Computed values

At the r2SCAN+U level, VRa$_{2}$Si$_{2}$O$_{7}$Cl (P4bm, #100) shows a modulus of elasticity in shear of 54 GPa and a Young's modulus of 135 GPa. According to r2SCAN+U, Ni$_{3}$Mg$_{2}$O$_{8}$ (P2/m, #10) has a net spin moment of 0.00 Bohr magnetons per atom.